Simulation summary

DFT (PBEsol) predicts that orthorhombic Ga₄N₃As (Pmm2) has a density of states within about 0.2 eV of the Fermi level of 0.095 states/eV per atom.

DFT (PBEsol) gives tetragonal Al₇As₅Sb₂ (I4̄m2) a hole mass (harmonic mean over directions) of 0.232 m_e, a shear modulus (Hill average) of 35.71 GPa, a Young's modulus (Hill average) of 90.75 GPa, an elastic constant C11 of 121.2 GPa and an elastic constant C12 of 27.63 GPa.